Computed values

15R-SiC (R3m) (-0.8% biaxial strain in the (11-20) plane) was studied in Tersoff (force field), where its strain energy Es equals 2.365 meV per atom and its mean in-plane stress σ∥ (positive = tensile) equals -4.764 GPa. monoclinic ordered In0.75Ga0.25Se0.75S0.25 (Cm) (uniaxially strained by +1.5% along [001], zero transverse strain) was studied in rVV10 (remark: doubtful: the gap is so narrow that the bands may be crossed or inverted), where its theoretical minimum direct band gap equals 0.170 eV. Within HSE06, trigonal Ba2H3Br (P-3m1) (+3% [11-20]/[1-100] shear strain) is found to have a theoretical minimum direct band gap of 3.426 eV. Within LDA, trigonal PtTiNb2S8 (P3m1) ((0001) in-plane biaxial strain of +2.4%) is found to have a V/N of 18 Å^3/atom.